DFT results

- wurtzite AlN (space group P63mc), Ir substituting for Al, charge +1, spin 1/2, about C1 symmetry, nucleus: N with 3 Al at 1.87 to 1.92 Å and 1 Ir at 1.99 Å, 1.99 Å from the atom with the most spin: r2SCAN on HSE06 geometries (remark: in a test radical the isotropic part was over 25% off the all-electron value) ¹⁴N isotropic hyperfine coupling constant 13.7 MHz, dipolar hyperfine coupling T of ¹⁴N (A∥ = A_iso + 2T) 6.69 MHz
- hexagonal BN, Be-Si pair (Be_B–Si_B), at the measured lattice, charge -1, spin 1/2, about C1 symmetry, nucleus: N with 3 B at 1.44 to 1.45 Å, 3.17 Å from the atom with the most spin: DD-PBE0 on HSE06 geometries (remark: this charge is never the stable one) ¹⁴N isotropic hyperfine coupling constant 13.1 MHz, dipolar hyperfine coupling T of ¹⁴N (A∥ = A_iso + 2T) 2.61 MHz, e²Qq/h (¹⁴N) -0.22 MHz, net spin within the atom's Voronoi cell 0.065 electrons
- wurtzite GaN (space group P63mc), Fe-P pair (Fe_Ga–P_N), charge 0, spin 5/2, about C3v symmetry, nucleus: N with 3 Ga at 1.94 Å and 1 Fe at 1.95 Å, 1.95 Å from the atom with the most spin, mean of 3 alike: DD-PBE0 on HSE06 geometries ¹⁴N isotropic hyperfine coupling constant 4.16 MHz, dipolar hyperfine coupling T of ¹⁴N (A∥ = A_iso + 2T) 0.90 MHz, e²Qq/h (¹⁴N) -1.16 MHz, net spin within the atom's Voronoi cell 0.173 electrons
- ZrSiO4 (space group I41/amd), N on O's site next to a vacancy of O, charge 0, spin 1/2, about Cs symmetry, nucleus: N with 1 Si at 1.64 Å and 2 Zr at 2.11 to 2.12 Å, part of the defect, 1.64 Å from the atom with the most spin: PBEsol on HSE06 geometries (remark: this charge is never the stable one) ¹⁴N isotropic hyperfine coupling constant 12.2 MHz, dipolar hyperfine coupling T of ¹⁴N (A∥ = A_iso + 2T) 6.11 MHz, e²Qq/h (¹⁴N) 1.02 MHz, net spin within the atom's Voronoi cell 0.110 electrons
- α-quartz O2Si, N-S pair (N_O–S_O), charge 0, spin 1/2, about C1 symmetry, nucleus: N with 2 Si at 1.68 to 1.69 Å, part of the defect and with the most spin: PBEsol on HSE06 geometries ¹⁴N isotropic hyperfine coupling constant 14.8 MHz, dipolar hyperfine coupling T of ¹⁴N (A∥ = A_iso + 2T) 29.9 MHz, e²Qq/h (¹⁴N) 3.98 MHz, net spin within the atom's Voronoi cell 0.635 electrons
- β-N4Si3 (space group P63/m), B-Si pair (B_Si–Si_N), charge +1, spin 1/2, on the N site with 3 Si at a mean 1.73 Å, about C1 symmetry, nucleus: N with 1 B at 1.55 Å and 2 Si at 1.74 to 1.75 Å, 2.54 Å from the atom with the most spin: r2SCAN on HSE06 geometries (remark: in a test radical the isotropic part was over 25% off the all-electron value) ¹⁴N isotropic hyperfine coupling constant 25.6 MHz, dipolar hyperfine coupling T of ¹⁴N (A∥ = A_iso + 2T) 6.42 MHz
- diamond (C), B-N pair (B_C–N_C), charge -1, spin 1/2, about Cs symmetry, nucleus: N with 2 C at 1.45 Å and 1 B at 1.52 Å, part of the defect, 2.0 Å from the atom with the most spin: r2SCAN on HSE06 geometries (remark: in a test radical the isotropic part was over 25% off the all-electron value) ¹⁴N isotropic hyperfine coupling constant 93.9 MHz, dipolar hyperfine coupling T of ¹⁴N (A∥ = A_iso + 2T) 11.5 MHz
- sinoite (N2OSi2), B-O pair (B_Si–O_N), charge -1, spin 1/2, about C1 symmetry, nucleus: N with 1 B at 1.54 Å and 2 Si at 1.69 to 1.71 Å, 1.54 Å from the atom with the most spin: PBEsol on HSE06 geometries (remark: this charge is never the stable one) ¹⁴N isotropic hyperfine coupling constant 51.6 MHz, dipolar hyperfine coupling T of ¹⁴N (A∥ = A_iso + 2T) 2.21 MHz, e²Qq/h (¹⁴N) -2.07 MHz, net spin within the atom's Voronoi cell 0.062 electrons
- monoclinic HfO2, Ba-N pair (Ba_Hf–N_O), charge +2, spin 1/2, on the O site with 3 Hf at a mean 2.08 Å, about C1 symmetry, nucleus: N with 2 O at 1.34 to 1.36 Å, 2 Hf at 2.26 to 2.67 Å and 1 Ba at 2.85 Å, part of the defect and with the most spin: r2SCAN on HSE06 geometries (remark: in a test radical the isotropic part was over 25% off the all-electron value) ¹⁴N isotropic hyperfine coupling constant 65.1 MHz, dipolar hyperfine coupling T of ¹⁴N (A∥ = A_iso + 2T) 38.9 MHz